## aluminum orthotantalate (C2/c)
HSE06+BSE results
binding energy of the lowest zero-momentum exciton: 0.619 eV
energy of the lowest optically active exciton: 4.415 eV
index of refraction n at a wavelength of 589 nm accounting for electron-hole attraction: 2.278